germanium(IV) oxide (space group I$\bar{4}$3m, cubic) / r2SCAN / density: 2.89 g/cm³ / energy above competing phases: 96 meV/atom / cohesive energy: 4.91 eV/atom [lab value: GeO2 (rutile, P42/mnm): cohesive energy = 340.9 kcal/mol; GeO2 (tetragonal, P42/mnm): density = 6.3 g/cm³]
ScHf$_{2}$N$_{3}$ (scandium hafnium nitride) (space group C2/m, monoclinic) / r2SCAN / width of the clear window above the lowest plasmon: 0.19 eV / width of the hyperbolic range of photon energy: 0.00 eV / chroma C*: 34 / lightness L*: 96 / redness a*: -12 / yellowness b*: 32
GaBr (space group Cmcm) / r2SCAN+rVV10 / volume: 26 Å³ per atom
CuCdMn$_{2}$O$_{6}$ (copper cadmium manganese oxide) (space group C2/m, monoclinic) / r2SCAN+U / volume: 12 Å³ per atom
chalcopyrite copper aluminium disulphide / r2SCAN with the gap of HSE06, with independent particles / film's extinction coefficient k at 193 nm: 1.05 / film's refractive index n at 193 nm: 2.32
chalcopyrite zinc germanium diarsenide, temperature: 600, bands: hse06, carriers: electrons, doping: 19 / strained cells' stresses (r2SCAN) / longitudinal modulus, as AMSET was given it: 128 GPa
SbTe (space group P$\bar{3}$m1, trigonal) / optB86b-vdW / density: 6.42 g/cm³ / energy above competing phases: 1 meV/atom / states at Fermi level: 0.02 per eV per atom
germanium(II) telluride(100) surface (space group Pnma, orthorhombic) / r2SCAN+D4 / surface energy: 0.2 J/m²
germanium-III(101) surface / r2SCAN / surface energy: 0.8 J/m² [lab value: Ge (Fd-3m): surface energy = 1.06 J/m² ({111} implied)]
Ba$_{3}$BiBO$_{3}$(11$\bar{2}$8) surface (space group P6$_{3}$/mmc, hexagonal) / r2SCAN+rVV10 / ionization potential: 2.9 eV
Ti$_{2}$InN MAX phase / r2SCAN / resistivity at 300 K of a square wire 8 nm wide in r2SCAN, with any correction for spin-orbit coupling: 54.0 μΩ cm / Drude lifetime of the electrons at 300 K: 12.6 fs / phonon-limited resistivity at 77 K by Ziman's formula in r2SCAN, with any correction for spin-orbit coupling: 2.90 μΩ cm / plasma energy in r2SCAN: 3.40 eV / rise of the phonon-limited resistivity with temperature at 300 K in r2SCAN, with any correction for spin-orbit coupling: 0.424 % per K / ratio of the highest to the lowest resistivity by direction in r2SCAN, with any correction for spin-orbit coupling: 1.09
Nb$_{15}$MoO$_{40}$F (space group C2, monoclinic) / r2SCAN / shear modulus: 65 GPa / Young's modulus: 172 GPa